Calculated properties

Crystal & Space group & System & Theory & G (small strain) [GPa] \\
\hline
Ni3Sn4 & C2/m & Ni3Sn4-type structure, axes b < c < a, β = 105°, in shear on (001) along [010], other stresses relaxed & r²SCAN & 67 \\